DFT results

Crystal & Symmetry & System & Functional & Surface energy [J/m²] \\
\hline
CaRh2Si2 & I4/mmm & (105) facet & GGA-PBEsol & 1.56 \\
Si2Te3 & P6122 & (21-30) surface & r²SCAN & 0.04 \\
AgHg3 & P-6m2 & (10-11) surface & r²SCAN & 0.24 \\
bazirite (barium zirconium silicate) & - & (10-11) facet & r²SCAN & 1.50 \\